Calculated properties

- elementary step SiH3N(CH3)2* → SiH2N(CH3)2* + H* on the Si termination of TaSi2(10-12) at 7.9 nm⁻² Cl precoverage, lateral cell area: 1.53 nm²: harmonic transition-state theory on r2SCAN+rVV10//rev-vdW-DF2 (remark: the same calculation in rev-vdW-DF2 missed its lab check on clean surfaces' barriers; the layer has a lower arrangement that the search missed; the surface itself rearranges; the layer rearranges into a higher form than its reference, and a lower one may exist; may include a further rebuilding of the surface; any barrier to entering the layer is left out; may be too fast, as any rise to the separated fragments isn't counted) log10(reaction probability per collision from the gas) at 300 °C, site blocking by the layer ignored -2.3
- Ge-I, (Al_{Ge}–S_{Ge}) defect complex, at the measured lattice, charge 0, spin 1/2, about C3v symmetry, nucleus: Ge with 4 Ge at 2.45 to 2.46 Å, 9.78 Å from the atom with the most spin, mean of 3 alike: DFT-HSE06 (remark: the cell is far too small for this state; sensitive to the k-mesh) Voronoi spin population of the atom 0.003 electrons, local s-channel spin population (PAW-sphere projection) 0.001 electrons
- clean Ru(10-10) surface after uptake of 13.1 Cl atoms/nm², reaction HCl(g) → Cl(surface) + 1/2 H2(g), A = 0.92 nm² per surface cell: rev-vdW-DF2//r2SCAN+rVV10 (remark: r2SCAN+rVV10 missed its lab check; a rebuilt layer, which a real surface needn't reach; r2SCAN+rVV10's magnetism here may be an artefact) average ΔE of reaction over the coverage range from zero to the present coverage -0.84 eV
- zinc-blende GaAs [F-43m], (Be_{Ga}–O_{As}) defect complex, charge -1, spin 1/2, about Cs symmetry, nucleus: O with 1 Be at 1.62 Å and 2 Ga at 2.02 Å, part of the defect, 3.08 Å from the atom with the most spin: r2SCAN on HSE06 geometries (remark: this charge is never the stable one; in a test radical the isotropic part was over 25% off the all-electron value) ¹⁷O hyperfine coupling (Axx + Ayy + Azz)/3 -105 MHz, ¹⁷O dipolar hyperfine coupling T (A∥ = a_iso + 2T) -8.01 MHz